Simulation summary

Crystal & Space group & Case & Functional & Remark & Polycrystalline transverse sound velocity [km/s] & Debye temperature from elastic constants [K] \\
\hline
CoSrSb & P6$_3$/mmc, #194 & constrained to the SrPdSb lattice & DFT (PBEsol) & - & 2.036 & 225.9 \\
Pt$_9$Fe$_2$Mn & P4/mmm, #123 & - & DFT (PBEsol) & not the ground state & 2.330 & 319.4 \\
PdCoAs & Pnma, #62 & - & DFT (PBEsol) & - & 2.491 & 353.2 \\
Ni$_3$Co$_4$Ir & P3m1, #156 & - & DFT (PBEsol) & - & 3.216 & 479.3 \\
Rb2LaYO4 & P2/m & - & DFT (r2SCAN) & - & 2.881 & 361.4 \\
AgNi$_4$Ir & P3m1, #156 & - & DFT (r2SCAN) & - & 2.440 & 350.1 \\
Ru$_2$Cr$_2$Ti$_2$ZrHf & P$\bar{4}$m2, #115 & - & DFT (PBEsol) & - & 2.840 & 381.4 \\
Cu2HgSnS2Se2 & Ama2 & - & PET-OMat-S (machine-learned potential) & - & 1.874 & 218.2 \\